Simulation summary

PBE+D3(BJ) run on TiMo2VTe8 (space group No. 6), -3.6% (001) biaxial strain finished: density of states within about 0.4 eV of the Fermi energy = 0.527 states/eV per atom, strain energy E_s = 27.19 meV per atom, mean in-plane stress (negative in compression) = -4.311 GPa